DFT results

Formula  Space group  Case  Functional  Remark  Result
diamond cubic Si  Fd-3m  interstitial Zn, charge +1, spin 1/2, about Td symmetry, nucleus: Si with 4 Si at 2.35 to 2.36 Å, 9.73 Å from the atom with the most spin, mean of 12 alike  PBEsol on HSE06 geometries  probably depends on the cell's size; the isotropic part lacks core polarization  isotropic ²⁹Si hyperfine coupling a -2.90 MHz; axial ²⁹Si hyperfine coupling b (A∥ = a + 2b) -0.30 MHz
MgOs3B4  Cmcm  r2SCAN structure, axes a < c < b  LAK + Boltzmann transport with a constant mean free path  the same calculation in r2SCAN missed its lab check; so anisotropic that a polycrystal's value can lie far from the mean  apparent carrier density from the size of the mean Hall coefficient at 295 K 20.2 ×10²² cm⁻³; Hall mobility at 295 K per nm of mean free path 0.177 cm²/(V s)
hydrogenated amorphous silicon carbonitride (a-SiCN:H, 21 at.% H, Si$_{46}$N$_{32}$C$_{26}$H$_{28}$ cell)  -  reaction Si-H + NH3 → Si-NH2 + H2 of one molecule with one Si-H bond, at one 1.48 Å bond picked as typical, with the attacked Si bonded to 1 H, 1 N and 2 C, and the leaving H to 1 Si  r2SCAN+rVV10  this method missed its lab check on reaction energies; the glass is a bond-switching model; this glass's gap and easiest reactions may be those of defects  reaction energy (from the free gas and the empty glass, with the by-product removed to the gas, negative if favourable) 0.01 eV
α-alumina  R$\bar{3}$c  $\mathrm{V_{Al}}$ defect, net spin 1 μB at charge -2 and 0 μB at charge -3  HSE06 + one-dimensional multiphonon theory  the carrier changes its orbital on the way; from an extrapolated curve; near or past the s-wave limit, so it only shows fast capture; depends on where the coupling is taken; such values missed their lab check badly, and real capture can be far faster  direct multiphonon capture cross-section at 300 K (hole capture at charge -3) 7.6e-14 cm²; direct multiphonon capture cross-section at 150 K (hole capture at charge -3) 1.3e-13 cm²; direct multiphonon capture cross-section at 450 K (hole capture at charge -3) 6.5e-14 cm²; direct multiphonon capture coefficient at 300 K (hole capture at charge -3) 6.1e-07 cm³/s; activation energy of the capture cross-section near 300 K (hole capture at charge -3) -0.01 eV
(La, P) co-doped anatase TiO$_{2}$ (1 La_Ti + 1 P_Ti in 8 f.u.)  -  lowest arrangement found, stress-free  r2SCAN+rVV10  this method missed its lab check; the rutile cell is partly reconstructed; the anatase cell is probably only metastable; the anatase cell is partly reconstructed; these methods wrongly put other TiO2 phases below rutile  energy relative to the rutile phase -22.7 meV per formula unit
bare AlN(10-10)  -  Cl atom (bonded to Al of the surface) of reacted SiCl4 (split into Cl3Si (on Al and N) and Cl (on Al)), coverage 1.08 per nm²  HSE06 ΔSCF on r2SCAN+rVV10 geometries  not checked against measurements; other products may be lower  core-level Cl 2p3/2 binding-energy shift (relative to Cl bonded to Si in gaseous SiCl4) -3.22 eV
dissociative electron attachment to gas-phase SiF$_{3}$(OAc) yielding F⁻ and SiF$_{2}$(OAc)  -  -  ωB97M-V//ωB97X-D3(BJ)  not checked against measurements  thermochemical threshold energy at 0 K 3.67 eV
clean gold (111) surface  -  ordered monolayer of the thiol C12H10S (R-SH → RS* + ½ H2, R = biphenyl-4-yl), 4.58 molecules per nm², 2 per cell  rev-vdW-DF2  not checked against measurements; without the metal adatoms that real thiolates bind; without the herringbone reconstruction  reaction energy per molecule (from the uncoated surface and the gas, negative if favourable) -1.05 eV; reaction energy per area (from the uncoated surface and the gas, negative if favourable) -4.8 eV/nm²